Crystal & System & Functional & Remark & Quadrupole coupling C_Q of ¹⁷O [MHz] \\
\hline
low-density non-crystalline InGaZnO4 (mass density 4.75 g/cm³) & O atom (bonded to 1 In and 2 Ga at 1.81 to 2.21 Å), quenched sample no. 1, free of defects & LAK on r²SCAN geometries & such values missed their lab check; a learned potential made the glass & 4.75 \\